{"formula": "Pd15VSe32", "sg": "P-1", "xc": "DFT (r2SCAN)", "magnetic moment [μB/atom]": 0.0}
{"formula": "ZnTeO4", "sg": "P2_1/c, monoclinic", "xc": "DFT (r2SCAN)", "volume [Å³/atom]": 11}
{"formula": "Hf4ZrN4", "sg": "I4/m", "case": "(310) surface", "xc": "DFT (r2SCAN)", "work function [eV]": 2.8}
{"formula": "AgPb7Al16Te32", "sg": "I422, tetragonal", "xc": "HSEsol", "formation energy [eV/atom]": -0.5}
{"formula": "Ga8TaNb7O32 (203)", "sg": "Cm, monoclinic", "xc": "DFT (r2SCAN)", "surface energy [J/m2]": 0.8}
{"formula": "Mg6Se5S", "sg": "C2/m, monoclinic", "case": "Mn_Mg", "xc": "the study of a defect in HSE06 (with r2SCAN's lattice and size correction)", "defect's donor level by HSE06, below the conduction-band bottom [eV]": 2.58, "defect's deepest level by HSE06, from the nearer band edge [eV]": 0.20}
{"formula": "Ta2NiAs", "sg": "P21/m", "case": "(001) surface, no spin", "xc": "DFT (r2SCAN)", "surface energy [J/m2]": 2.2}
{"formula": "Tl2Cu2GeSe4", "sg": "Ibam", "xc": "hybrid DFT (HSE06)", "calculated least direct gap [eV]": 1.15, "calculated band gap with spin-orbit coupling [eV]": 0.45}
{"formula": "Ca2AgTaO6", "sg": "P2_1/m, monoclinic", "case": "W_Ta", "xc": "a hydrogen-like model (on r2SCAN's band mass)", "remark": "a hydrogen-like estimate", "defect's donor level, below the conduction-band bottom [eV]": 0.03, "defect's deepest level, from the nearer band edge [eV]": 0.03}
{"formula": "Hf2ZrSi2 (210)", "sg": "P4/mbm, tetragonal", "xc": "DFT (r2SCAN)", "work function [eV]": 3.9}
{"formula": "trigonal GeSb4Te7", "xc": "DFT (r2SCAN)", "electronic permittivity by r2SCAN": 41.82}
{"formula": "Ba4Zn3Al", "sg": "Pmm2", "case": "(011) surface", "xc": "DFT (r2SCAN)", "surface energy [J/m2]": 0.5}
{"formula": "Sc2Se5O13", "sg": "P-1, triclinic", "xc": "r2SCAN+rVV10", "shear modulus [GPa]": 29, "Young's modulus [GPa]": 71}
{"formula": "BaRuTeO6", "sg": "P312", "xc": "DFT (r2SCAN)", "formation energy [eV/atom]": -1.7}
{"formula": "BaMnF4 (081)", "sg": "Cmc2_1, orthorhombic", "xc": "r2SCAN+U", "surface energy [J/m2]": 0.5}
{"formula": "Au4Ga", "sg": "P2_1/m, monoclinic", "xc": "DFT (r2SCAN)", "density [g/cm³]": 16.39, "energy above competing phases [meV/atom]": 43, "cohesive energy [eV/atom]": 3.33, "states at Fermi level [per eV per atom]": 0.27}
{"formula": "LaBiOS2", "sg": "P4/nmm", "xc": "rev-vdW-DF2", "density [g/cm³]": 6.23, "energy above competing phases [meV/atom]": 2}
{"formula": "Sb(BF4)F4", "sg": "P2_1/c, monoclinic", "xc": "DFT (r2SCAN)", "formation energy [eV/atom]": -2.6}
{"formula": "Tb3WO6(BO3)", "sg": "P6_3, hexagonal", "xc": "hybrid DFT (HSE06)", "remark": "4f levels left out", "calculated least direct gap [eV]": 4.94, "calculated band gap with spin-orbit coupling [eV]": 4.83}
{"formula": "beta-MoB", "xc": "DFT (r2SCAN)", "phonon-limited resistivity at 300 K along the best direction in r2SCAN [μΩ cm]": 10.56, "ratio of the highest to the lowest resistivity by direction in r2SCAN": 1.52, "phonon-limited resistivity at 77 K by Ziman's formula in r2SCAN [μΩ cm]": 1.07, "rise of the phonon-limited resistivity with temperature at 300 K in r2SCAN [% per K]": 0.425, "Drude lifetime of the electrons at 300 K in r2SCAN [fs]": 8.2, "plasma energy in r2SCAN [eV]": 6.87}
{"formula": "Bi6TiO8(PO4)2", "sg": "C2, monoclinic", "xc": "r2SCAN+rVV10", "volume [Å³/atom]": 13}
{"formula": "MnNi4", "sg": "Cmmm, orthorhombic", "xc": "DFT (r2SCAN)", "mean surface energy of the equilibrium shape [J/m²]": 2.29, "flatness of the equilibrium shape": 1.01, "elongation of the equilibrium shape": 1.01, "sphericity of the equilibrium shape": 0.93, "formation energy of a 5 nm particle [eV per atom]": 0.043}
{"formula": "Pt4Cu3Sn", "sg": "I4/mmm, tetragonal", "xc": "DFT (r2SCAN)", "volume [Å³/atom]": 14}
{"formula": "Ag2NiMnO4", "sg": "P2/c", "xc": "r2SCAN+U", "formation energy [eV/atom]": -1.2}